DFT results

Compound	System	Functional	Remark	Mean static dielectric constant at fixed strain	out-of-plane static dielectric constant at fixed strain	Mean high-frequency relative permittivity	ε_a at fixed strain (static, long axis)	Constant-strain static dielectric constant, b-axis component	Static relative permittivity ε_r along the polar c-axis at constant strain
polar orthorhombic (Pca21) HfO₂ with Ti on 12.5% of the cation sites	(111) growth plane, -2% biaxial strain, disorder represented by a single quasi-random Hf₂₈Ti₄O₆₄ supercell	LDA	not checked against measurements	22.7	24.5	5.50	20.6	25.1	22.5